DFT results

PET-OMat-S (machine-learned potential) run on CuNi₄Y₂As₃ [P4̄m2, #115], neutral nickel vacancy (V(Ni)) (site 2 of 3), relative to the pure elements, supercell of 30 atoms finished: ΔEf = 0.65 eV